First-principles data

Q: What does harmonic transition-state theory on optB88-vdW//rev-vdW-DF2 give for the dissociation of adsorbed CH3CNCH2 into adsorbed CH3CNCH and H on the Al/Ir-terminated IrAl(110) surface (remark: the same calculation in rev-vdW-DF2 missed its lab check on barriers)?
A: The log10 of the forward rate constant in s⁻¹ (200 °C) is 9.0, the log10 of the forward rate constant in s⁻¹ (300 °C) is 9.9, the log10 of the forward rate constant in s⁻¹ (400 °C) is 10.5 and the log10 of the backward rate constant in s⁻¹ (300 °C, per site at unit coverages) is 4.3.

Q: What does harmonic transition-state theory on r²SCAN+rVV10//rev-vdW-DF2 give for Al(CH3CH(CH2)CH3)2(acac)* dissociation into Al(CH3CH(CH2)CH3)2* and acac* on Al/Sc-terminated Al3Sc(111) (acac: acetylacetonate) (remark: the same calculation in rev-vdW-DF2 missed its lab check on barriers; DFT didn't follow the whole path)?
A: The log10 of the forward rate constant in s⁻¹ (200 °C) is 8.6, the log10 of the forward rate constant in s⁻¹ (300 °C) is 9.5, the log10 of the forward rate constant in s⁻¹ (400 °C) is 10.1, the log10 of the backward rate constant in s⁻¹ (300 °C, per site at unit coverages) is 6.2 and the log10 of the reaction probability per collision from the gas (300 °C) is 0.0.

Task: estimate the harmonic transition-state theory on RPBE//rev-vdW-DF2 result for the reaction CH2C* → CH2* + C* on Ru(10-11).
Answer: log10 of the forward rate constant in s⁻¹ (200 °C) 1.7, log10 of the forward rate constant in s⁻¹ (300 °C) 3.7, log10 of the forward rate constant in s⁻¹ (400 °C) 5.2 and log10 of the backward rate constant in s⁻¹ (300 °C, per site at unit coverages) 0.1

Q: What does harmonic transition-state theory on r²SCAN+rVV10//rev-vdW-DF2 give for the reaction NH3* → NH2* + H* on Ir(111) precovered with 1.9 (EtCp) per nm² (1.61 nm² cell) (remark: the same calculation in rev-vdW-DF2 missed its lab check on clean surfaces' barriers)?
A: The log10 of the forward rate constant in s⁻¹ (200 °C) is 1.2, the log10 of the forward rate constant in s⁻¹ (300 °C) is 3.2, the log10 of the forward rate constant in s⁻¹ (400 °C) is 4.5 and the log10 of the backward rate constant in s⁻¹ (300 °C, per site at unit coverages) is 6.2.

Q: What does harmonic transition-state theory on RPBE//rev-vdW-DF2 give for the reaction MoHCp(CO)3* → MoH(CO)3* + (Cp)* on Mo(110) (remark: it probably has a faster way to split; only an estimate, as no saddle converged; further bonds break past the saddle)?
A: The log10 of the forward rate constant in s⁻¹ (200 °C) is -15.0, the log10 of the forward rate constant in s⁻¹ (300 °C) is -10.2, the log10 of the forward rate constant in s⁻¹ (400 °C) is -6.8, the log10 of the backward rate constant in s⁻¹ (300 °C, per site at unit coverages) is -11.1 and the log10 of the reaction probability per collision from the gas (300 °C) is -5.2.

Task: estimate the harmonic transition-state theory on optB88-vdW//rev-vdW-DF2 result for CH3OH(a) → CH3(a) + OH(a) at the Si-terminated CoSi2(111) surface (remark: the same calculation in rev-vdW-DF2 missed its lab check on barriers).
Answer: log10 of the forward rate constant in s⁻¹ (200 °C) 4.3, log10 of the forward rate constant in s⁻¹ (300 °C) 6.0, log10 of the forward rate constant in s⁻¹ (400 °C) 7.3, log10 of the backward rate constant in s⁻¹ (300 °C, per site at unit coverages) -6.0 and log10 of the reaction probability per collision from the gas (300 °C) -5.6

Q: What does harmonic transition-state theory on optB88-vdW//rev-vdW-DF2 give for the reaction CHOH* → COH* + H* on Rh(211) (remark: the same calculation in rev-vdW-DF2 missed its lab check on barriers; no saddle, as the path falls straight to the products)?
A: The log10 of the forward rate constant in s⁻¹ (200 °C) is 8.8, the log10 of the forward rate constant in s⁻¹ (300 °C) is 9.6, the log10 of the forward rate constant in s⁻¹ (400 °C) is 10.2 and the log10 of the backward rate constant in s⁻¹ (300 °C, per site at unit coverages) is 5.2.

Q: What does harmonic transition-state theory on RPBE//rev-vdW-DF2 give for the dissociation step AlH3(N(CH3)3)(ad) → AlH3(ad) + N(CH3)3(ad) on the Co(0001) slab (remark: it probably has a faster way to split; no saddle, and the path may rise further)?
A: The log10 of the forward rate constant in s⁻¹ (200 °C) is 0.3, the log10 of the forward rate constant in s⁻¹ (300 °C) is 2.6, the log10 of the forward rate constant in s⁻¹ (400 °C) is 4.2, the log10 of the backward rate constant in s⁻¹ (300 °C, per site at unit coverages) is 13.1 and the log10 of the reaction probability per collision from the gas (300 °C) is -0.4.

Task: estimate the harmonic transition-state theory on r²SCAN+rVV10//rev-vdW-DF2 result for Nb(CH3)2Cl2(ads) → Nb(CH3)2Cl(ads) + Cl(ads) on Si-terminated NbSi2(10-12) (remark: the same calculation in rev-vdW-DF2 missed its lab check on barriers; the surface itself rearranges; the barrier may be far too high, as the path may not begin at the reactant's lowest pose).
Answer: log10 of the forward rate constant in s⁻¹ (200 °C) 4.5, log10 of the forward rate constant in s⁻¹ (300 °C) 6.0, log10 of the forward rate constant in s⁻¹ (400 °C) 7.0 and log10 of the backward rate constant in s⁻¹ (300 °C, per site at unit coverages) -0.4

Task: estimate the harmonic transition-state theory on rev-vdW-DF2 result for *SiHN(C(CH3)(NCH3))(CH3) → *Me-amd + *SiH over Cu(111) (Me-amd: N,N'-dimethylacetamidinate) (remark: this method missed its lab check on barriers).
Answer: log10 of the forward rate constant in s⁻¹ (200 °C) 8.0, log10 of the forward rate constant in s⁻¹ (300 °C) 8.8, log10 of the forward rate constant in s⁻¹ (400 °C) 9.4 and log10 of the backward rate constant in s⁻¹ (300 °C, per site at unit coverages) 10.9

Task: estimate the harmonic transition-state theory on rev-vdW-DF2 result for the AlH(CH3)2* + TaBr5* → AlH(CH3)2Br* + TaBr4* step on the (110) surface of Al3Ta with Al termination (remark: this method missed its lab check on barriers; further bonds break past the saddle).
Answer: log10 of the forward rate constant in s⁻¹ (200 °C, per site at unit coverages) 9.9, log10 of the forward rate constant in s⁻¹ (300 °C, per site at unit coverages) 10.4, log10 of the forward rate constant in s⁻¹ (400 °C, per site at unit coverages) 10.7 and log10 of the backward rate constant in s⁻¹ (300 °C, per site at unit coverages) 1.1

Task: estimate the harmonic transition-state theory on r²SCAN+rVV10//rev-vdW-DF2 result for the reaction Zr(CH3NCH2)* → Zr* + CH3NCH2* on Si-terminated ZrSi2(021) (axes c < a < b) (remark: the same calculation in rev-vdW-DF2 missed its lab check on barriers).
Answer: log10 of the forward rate constant in s⁻¹ (200 °C) -0.2, log10 of the forward rate constant in s⁻¹ (300 °C) 2.0, log10 of the forward rate constant in s⁻¹ (400 °C) 3.5 and log10 of the backward rate constant in s⁻¹ (300 °C, per site at unit coverages) 3.9

Task: estimate the harmonic transition-state theory on rev-vdW-DF2 result for the surface reaction SiClF(ads) → SiCl(ads) + F(ads) on C49-TiSi2(021) with Si termination (lattice parameters a < c < b) (remark: this method missed its lab check on barriers).
Answer: log10 of the forward rate constant in s⁻¹ (200 °C) 4.0, log10 of the forward rate constant in s⁻¹ (300 °C) 5.6, log10 of the forward rate constant in s⁻¹ (400 °C) 6.6 and log10 of the backward rate constant in s⁻¹ (300 °C, per site at unit coverages) 3.8

Q: What does harmonic transition-state theory on r²SCAN+rVV10//rev-vdW-DF2 give for bond cleavage in CH3C(O)CHC(CH2)O* yielding CH3CCHC(CH2)O* and O* on the Co/Si-terminated (100) facet of CoSi decorated with Si adatoms at 15.4 nm⁻² (1.17 nm² cell) (remark: the same calculation in rev-vdW-DF2 missed its lab check on clean surfaces' barriers; the surface itself rearranges; an adsorbed state may be short-lived; the layer rearranges into a higher form than its reference, and a lower one may exist; the slab's lower magnetic state isn't used)?
A: The log10 of the forward rate constant in s⁻¹ (200 °C) is 10.5, the log10 of the forward rate constant in s⁻¹ (300 °C) is 11.0 and the log10 of the forward rate constant in s⁻¹ (400 °C) is 11.3.

Q: What does harmonic transition-state theory on r²SCAN+rVV10//rev-vdW-DF2 give for scission of SiH2CH3* into SiHCH3* and H* on Si-terminated MnP-type RhSi(011) (cell axes ordered b < a < c) (remark: the same calculation in rev-vdW-DF2 missed its lab check on barriers)?
A: The log10 of the forward rate constant in s⁻¹ (200 °C) is 11.4, the log10 of the forward rate constant in s⁻¹ (300 °C) is 11.7, the log10 of the forward rate constant in s⁻¹ (400 °C) is 11.9 and the log10 of the backward rate constant in s⁻¹ (300 °C, per site at unit coverages) is 10.5.

Q: What does harmonic transition-state theory on RPBE//rev-vdW-DF2 give for dissociation of adsorbed CoI into adsorbed Co and adsorbed I on Al/Co-terminated CoAl(110) (remark: the program warned about an electronic state; no saddle, as the path falls straight to the products)?
A: The log10 of the forward rate constant in s⁻¹ (200 °C) is 11.8, the log10 of the forward rate constant in s⁻¹ (300 °C) is 11.8 and the log10 of the forward rate constant in s⁻¹ (400 °C) is 11.9.

Task: estimate the harmonic transition-state theory on optB88-vdW//rev-vdW-DF2 result for the reaction Ti(CH2)* → Ti* + CH2* on Si-terminated TiSi(210) (axes b < c < a) (remark: the same calculation in rev-vdW-DF2 missed its lab check on barriers).
Answer: log10 of the forward rate constant in s⁻¹ (200 °C) 7.5, log10 of the forward rate constant in s⁻¹ (300 °C) 8.6, log10 of the forward rate constant in s⁻¹ (400 °C) 9.3 and log10 of the backward rate constant in s⁻¹ (300 °C, per site at unit coverages) 11.3

Task: estimate the harmonic transition-state theory on optB88-vdW//rev-vdW-DF2 result for the reaction Al(CH3CH(CH2)CH3)(dmap)* → Al(dmap)* + CH3CH(CH2)CH3* on Al/Ni-terminated NiAl(110) (dmap: 1-dimethylamino-2-propoxide) (remark: the same calculation in rev-vdW-DF2 missed its lab check on barriers).
Answer: log10 of the forward rate constant in s⁻¹ (200 °C) 1.0, log10 of the forward rate constant in s⁻¹ (300 °C) 3.0, log10 of the forward rate constant in s⁻¹ (400 °C) 4.5 and log10 of the backward rate constant in s⁻¹ (300 °C, per site at unit coverages) 10.3

Task: estimate the harmonic transition-state theory on RPBE//rev-vdW-DF2 result for the surface step RuH(PF3)3(ads) → RuH(PF3)2(ads) + PF3(ads) on CsCl-structured RuSi(110) with mixed Ru/Si termination.
Answer: log10 of the forward rate constant in s⁻¹ (200 °C) 2.6, log10 of the forward rate constant in s⁻¹ (300 °C) 4.3, log10 of the forward rate constant in s⁻¹ (400 °C) 5.5 and log10 of the backward rate constant in s⁻¹ (300 °C, per site at unit coverages) 2.5

Task: estimate the harmonic transition-state theory on rev-vdW-DF2 result for *SiIOCH(CH2N(CH3)2)(CH3) dissociation to *dmap + *SiI on the Ni termination of δ-Ni2Si(100) (unit cell with b < a < c) (dmap: 1-dimethylamino-2-propoxide) (remark: this method missed its lab check on barriers; further bonds break past the saddle).
Answer: log10 of the forward rate constant in s⁻¹ (200 °C) 2.1, log10 of the forward rate constant in s⁻¹ (300 °C) 3.9 and log10 of the forward rate constant in s⁻¹ (400 °C) 5.2

Task: estimate the harmonic transition-state theory on rev-vdW-DF2 result for COOH(ads) → CO2(ads) + H(ads) on Si-terminated NiSi2(111) (remark: this method missed its lab check on barriers).
Answer: log10 of the forward rate constant in s⁻¹ (200 °C) 4.6, log10 of the forward rate constant in s⁻¹ (300 °C) 5.8, log10 of the forward rate constant in s⁻¹ (400 °C) 6.6 and log10 of the backward rate constant in s⁻¹ (300 °C, per site at unit coverages) 4.1

Task: estimate the harmonic transition-state theory on optB88-vdW//rev-vdW-DF2 result for the reaction Ru(CH3CH(CH2)CH3)Cl(CO)3* → RuCl(CO)3* + CH3CH(CH2)CH3* on Al-terminated RuAl(100) (remark: the same calculation in rev-vdW-DF2 missed its lab check on barriers).
Answer: log10 of the forward rate constant in s⁻¹ (200 °C) 8.3, log10 of the forward rate constant in s⁻¹ (300 °C) 9.2, log10 of the forward rate constant in s⁻¹ (400 °C) 9.9 and log10 of the backward rate constant in s⁻¹ (300 °C, per site at unit coverages) 2.4

Q: What does harmonic transition-state theory on RPBE//rev-vdW-DF2 give for the surface reaction COOH(a) → CO2(a) + H(a) on the N termination of ε-TaN(10-11)?
A: The log10 of the forward rate constant in s⁻¹ (200 °C) is 8.9, the log10 of the forward rate constant in s⁻¹ (300 °C) is 9.5, the log10 of the forward rate constant in s⁻¹ (400 °C) is 10.0 and the log10 of the backward rate constant in s⁻¹ (300 °C, per site at unit coverages) is 0.1.

Q: What does harmonic transition-state theory on optB88-vdW//rev-vdW-DF2 give for cleavage of chlorine from surface-bound MoCl2, with MoCl and Cl both staying adsorbed, on tetragonal MoSi2(112) terminated by silicon (remark: the same calculation in rev-vdW-DF2 missed its lab check on barriers)?
A: The log10 of the forward rate constant in s⁻¹ (200 °C) is 5.7, the log10 of the forward rate constant in s⁻¹ (300 °C) is 6.9, the log10 of the forward rate constant in s⁻¹ (400 °C) is 7.8 and the log10 of the backward rate constant in s⁻¹ (300 °C, per site at unit coverages) is 4.1.